First-principles data

crystal & symmetry & case & functional & remark & result \\
\hline
monoclinic HfO$_2$ & P2$_1$/c, monoclinic & substitutional Ba impurity at the Hf site next to a substitutional Nb impurity at the Hf site, charge 0, spin 1/2, about C1 symmetry, nucleus: O with 2 Hf at 2.00 to 2.06 Å, 1 O at 2.04 Å and 1 Ba at 2.45 Å, 2.04 Å from the atom with the most spin & PBEsol on HSE06 geometries & this charge is never the stable one & isotropic hyperfine interaction with the oxygen-17 nucleus -46.3 MHz; A$_{dip}$(¹⁷O) (A∥ = A$_{iso}$ + 2A_dip) -64.6 MHz; ¹⁷O quadrupole coupling constant -5.46 MHz; Voronoi spin population of the atom 0.396 electrons \\
surface reaction Mo(NH$_2$)(PF$_3$)$_2$(ads) → Mo(NH)(PF$_3$)$_2$(ads) + H(ads) on the Mo/N-terminated (001) plane of β-Mo$_2$N & - & - & harmonic transition-state theory on RPBE//rev-vdW-DF2 & - & log₁₀ of the forward rate constant k$_f$ (s⁻¹) at 200 °C 1.4; log₁₀ of the forward rate constant k$_f$ (s⁻¹) at 300 °C 3.6; log₁₀ of the forward rate constant k$_f$ (s⁻¹) at 400 °C 5.2; log10 of the reverse rate constant in s⁻¹ at 300 °C, per site at unit coverages 1.2 \\
amorphous mixed oxide of indium, gallium and zinc in the atomic proportions 10:1:1 & - & O atom (bonded to 3 In; 3.49 Å from the defect) at an O vacancy (charge 0; the missing O was bonded to 4 In; nearest metals In at 1.5 Å, In at 1.9 Å, In at 2.4 Å, In at 2.6 Å and In at 3.7 Å) & HSE06 on r2SCAN geometries & such values missed their lab check; a learned potential made the glass; includes a lasting rearrangement of the glass & C_Q(¹⁷O) 5.63 MHz \\
reaction Ni(EtCp)2* → Ni(cyclo[C(CHCH3)CHCHCHCH])(EtCp)* + H* on Al/Ni-terminated NiAl(110) precovered with 7.3 CH3 per nm² & - & 1.64 nm² cell & RPBE//rev-vdW-DF2 & the reactant is unbound in this method, so this means little & activation energy from the adsorbed reactant 1.85 eV \\
In migration along the hcp Ru (10$\bar{1}$2)[1$\bar{2}$10] symmetric tilt GB & - & - & DFT (r2SCAN) & this method missed its lab check & ΔE$_{sub}$ of In relative to the most stable In state there 0.00 eV; substitutional indium–ruthenium vacancy pair energy relative to the most stable indium state there 0.93 eV \\
lone Ga ad-atom on Zn(0001) & - & - & transition-state theory on PBEsol with r2SCAN+rVV10's prefactor & the same calculation in r2SCAN+rVV10 missed its lab check on barriers; only a scale, as the barrier is under 3 kT & hop frequency per pathway in the easiest direction at 25 °C 6.8e+11 s⁻¹; hop frequency per pathway in the easiest direction at 100 °C 7.7e+11 s⁻¹; hop frequency per pathway in the easiest direction at 250 °C 8.8e+11 s⁻¹; hop frequency per pathway in the easiest direction at 400 °C 9.6e+11 s⁻¹ \\
single Cu adatom on Mo(110) with 0.25 ML Au substituted into the top layer & - & - & transition-state theory on RPBE & not checked against measurements; the added element's arrangement is assumed; the prefactor is assumed, and may be tenfold off & per-path rate constant for adatom exchange with a surface atom at 25 °C 310000 s⁻¹; per-path rate constant for adatom exchange with a surface atom at 100 °C 1.1e+07 s⁻¹; per-path rate constant for adatom exchange with a surface atom at 250 °C 7.5e+08 s⁻¹; per-path rate constant for adatom exchange with a surface atom at 400 °C 8.2e+09 s⁻¹ \\
elementary step *SiHCl$_3$ → *SiHCl$_2$ + *Cl on the Ni/Si-terminated (010) facet of NiSi in the cell setting with b < a < c & - & - & rev-vdW-DF2 & - & TS Cl···Si distance (bond cleavage) 3.03 angstrom; modulus of the imaginary harmonic frequency of the transition structure on a rigid slab 94 cm^-1; net charge on the adsorbate at the saddle point (Bader partitioning) -0.90 e; zero-point energy correction to the forward activation energy -0.01 eV \\
monolayer PtS2 on a polar monolayer of CuBiP2S6 & - & √3×√3 on 1×1 cells, rotated by 30°, the polar layer strained to fit, the polar layer's dipole away from PtS2, which lies on its side without the Cu & r2SCAN+rVV10 & not checked against measurements & valence band maximum relative to the vacuum above (at 0.47 of the way from Γ to M in the supercell's folded zone) -6.367 eV; contribution of layer 1 from the bottom to the valence band maximum 78 %; contribution of layer 2 from the bottom to the valence band maximum 22 %; conduction band minimum relative to the vacuum above (at 0.72 of the way from Γ to K in the supercell's folded zone) -4.636 eV; contribution of layer 1 from the bottom to the conduction band minimum 4 %; contribution of layer 2 from the bottom to the conduction band minimum 96 % \\
InAl$_3$As$_4$ & P$\bar{4}$3m, cubic & substitutional Fe impurity at the In site, an ordered alloy & DD-RSH-CAM & less sure for a partly filled d or f shell; this method missed its lab check & (-1/0) acceptor level above the valence band 0.71 eV; (-1/0) acceptor level below the conduction band 1.54 eV \\
cubic Y$_2$O$_3$ & - & substitutional Si impurity at the Y site, on the Y site with 6 O neighbours at a mean 2.28 Å, net spin 1 μB at charge +2 and 0 μB at charge +1 & HISS & such values missed their lab check & vertical emission energy for radiative capture of an electron by the defect in charge state +2 3.75 eV \\
F-43m AlAs with [Se_As] = 1.4×10²¹ cm⁻³ (6.25% of As sites) & - & periodic array of neutral dopants, at the undoped r2SCAN lattice, no spin-orbit coupling & HSE06 on r2SCAN geometries & this method missed its lab check & m*$_e$,opt of the undoped host in the RBA at matched carrier density 0.427 m₀; unscreened intraband plasma energy ħω_p of the dopant-free host with the Fermi level rigidly shifted to the same electron density 2.10 eV \\